Computed values

trigonal SnCdZnTe3 (space group P3m1) was studied in PBEsol+D3(BJ), where its electron effective mass equals 0.42 m_e.
cubic TiNiSi (space group F-43m) was studied in DFT (PBEsol), where its electron effective mass equals 0.85 m_e.
Within DFT (PBE), cubic aluminium arsenide (-2% uniaxial strain parallel to [111]) is found to have an electron effective mass of 0.32 m_e. In experiments on unstrained AlAs (zincblende, F-43m), the electron mass is 0.35 m_e (X minimum).
rhombohedral HgBeS2 (space group R3m) was studied in DFT (PBEsol), where its electron effective mass equals 0.14 m_e.
wurtzite ZnO (space group P63mc) (at 8 GPa) was studied in PBE+D3(BJ), where its electron effective mass equals 0.16 m_e. Experiment gives ZnO (hexagonal, P63mc) at ambient pressure an electron mass of 0.27 m_e (300 K).
tetragonal lead(II) titanate was studied in DFT (PBEsol) (remark: doubtful), where its electron effective mass equals 0.84 m_e.
Within DFT (PBEsol), rutile SnO2 (space group P42/mnm) (at 8 GPa) is found to have an electron effective mass of 0.20 m_e. Experiment gives SnO2 (rutile, P42/mnm) at ambient pressure an electron mass of 0.24 m_e.
wurtzite gallium monophosphide (space group P63mc) was studied in DFT-LDA, where its electron effective mass equals 0.17 m_e. Experimentally, GaP (zincblende, F-43m) has an electron mass of 0.35 m_e.